vdW-DF run on SnZnAuTi (space group Pmmm, #47) finished: density of states within about 0.2 eV of the Fermi level = 0.508 states/eV per atom, mean Fermi velocity = 4.293 10⁵ m/s
optPBE-vdW run on AlPt3 (space group Fm-3m, #225), on the lattice of Cu3Al finished: density of states within about 0.2 eV of the Fermi level = 0.487 states/eV per atom, mean Fermi velocity = 4.666 10⁵ m/s
AM05 run on GaMn (space group P213, #198) finished: density of states within about 0.2 eV of the Fermi level = 0.912 states/eV per atom, spin polarisation near the Fermi level = -26.07 %, largest spin moment on one atom = 2.123 μB
HSE06 hybrid DFT run on Al2GeO (space group I-42d) finished: density of states within about 0.2 eV of the Fermi level = 0.034 states/eV per atom
BEEF-vdW run on MoN (space group P63/mmc, #194), +0.75% uniaxial strain along [0001] finished: density of states within about 0.2 eV of the Fermi level = 0.401 states/eV per atom, energy relative to the unstrained cell = 1.107 meV/atom, uniaxial stress, positive in tension = 4.781 GPa
DFT (PBEsol) run on Ni3C (space group R-3c) finished: density of states within about 0.2 eV of the Fermi level = 0.650 states/eV per atom
DFT (PBEsol) run on BaZnGa (space group C2/m) finished: density of states within about 0.2 eV of the Fermi level = 0.700 states/eV per atom, shear modulus (Hill average) = 17.62 GPa, Young's modulus (Hill average) = 45.15 GPa, Drude plasma energy (mean over directions) = 3.849 eV, resistivity times mean free path, ρλ (mean over directions) = 15.06 10⁻¹⁶ Ω m², Poisson's ratio (Hill average) = 0.281
DFT-LDA run on Ti4AuIn3 (space group P4/mmm) finished: density of states within about 0.2 eV of the Fermi level = 0.913 states/eV per atom